Q: What does revTPSS give for AlSiP3 in Pnma, No. 62 (remark: doubtful: it includes the strain energy of another functional's geometry)?
A: The heat of formation is -0.35 eV atom⁻¹.

Q: What does HSE06 give for Ba4Zn2As2BiSb in Pm, No. 6?
A: The heat of formation is -1.02 eV atom⁻¹.

Task: estimate the HSE06 result for Ba5As2 in C2/c, No. 15.
Answer: heat of formation -0.84 eV atom⁻¹

Task: estimate the rMS-RPBEl result for HfZr2TiS2O6 in C2.
Answer: heat of formation -2.54 eV atom⁻¹

Q: What does r2SCAN give for RhCu in I41/amd?
A: The heat of formation is 0.06 eV atom⁻¹.

Task: estimate the PBEsol+D3(BJ) result for KBr3 in R-3m, No. 166.
Answer: heat of formation -1.27 eV atom⁻¹

Task: estimate the PBEsol result for Mg3Zn5CdSe9 in P31m, No. 157.
Answer: heat of formation -0.82 eV atom⁻¹

Q: What does r2SCAN give for Ag4GeSb3 in Pm-3m, No. 221?
A: The heat of formation is 0.28 eV atom⁻¹.